DFT results

| compound | case | functional | result |
|---|---|---|---|
| gas-phase insertion transition state [Ta(CH$_{3}$)$_{3}$Cl$_{2}$···SiH$_{2}$]‡ leading to Ta(SiH$_{2}$CH$_{3}$)(CH$_{3}$)$_{2}$Cl$_{2}$ | singlet reaction channel | ωB97X-D3(BJ) | bond-breaking Ta···C distance 2.20 angstrom; Ta-C Mayer bond order (breaking bond) 0.97; incipient Ta–Si bond distance 4.08 angstrom; Mayer bond order of the developing tantalum–silicon bond 0.04; incipient Si–C bond distance 2.84 angstrom; Mayer bond order of the developing silicon–carbon bond 0.13 |
| gas-phase ligand-exchange reaction Ta(CH$_{3}$)$_{3}$Cl$_{2}$ + BH$_{3}$ → TaH(CH$_{3}$)$_{2}$Cl$_{2}$ + BH$_{2}$CH$_{3}$ | - | ωB97X-D3(BJ) | R_Ta–C (reacting bond in reactant 1) 2.14 angstrom; MBO of the reacting Ta–C bond in reactant 1 1.10; q(Ta) (Hirshfeld, reactant 1) 0.68 e; separation between the B and H atoms of the second reactant's reacting bond 1.20 angstrom; Mayer bond order of the reacting B-H bond in the second reactant 0.98; Hirshfeld partial charge on the B atom of the second reactant 0.18 e |
| product complex (PC) for the ligand exchange Ta(CH$_{3}$)$_{3}$Cl$_{2}$(g) + BH$_{3}$(g) → TaH(CH$_{3}$)$_{2}$Cl$_{2}$(g) + BH$_{2}$CH$_{3}$(g) | S = 0 | ωB97X-D3(BJ) | interatomic distance R(Ta-C) for the bond cleaved during the reaction 3.83 angstrom; MBO of the Ta–C bond that breaks in the reaction 0.00; interatomic distance R(B-H) for the bond cleaved during the reaction 1.27 angstrom; MBO of the B–H bond that breaks in the reaction 0.57; r(Ta–H) for the bond made in the reaction 2.00 angstrom; Mayer bond order of the Ta–H bond formed in the reaction 0.35 |
| gaseous Ta(CH2Ph)Cl4⁻ | doublet, anion of: (benzyl)tetrachlorotantalum | ωB97X-D3(BJ) | distance from the tantalum centre to a ligand carbon atom 2.177 angstrom; shortest center-to-ligand Ta-Cl distance 2.344 angstrom; longest Ta(center)–Cl(ligand) distance 2.421 angstrom; minimum bond angle θ(C–Ta–Cl) 89 deg; largest ∠C–Ta–Cl 123 deg; smallest Cl–Ta–Cl bond angle 88 deg |